ZrTaGaC (space group P-3m1), P-3m1 order with 17% unlike pairs / PET-OMat-S (machine-learned potential) / E − E(P3̄m1 order, 0% unlike pairs) -14.75 meV atom⁻¹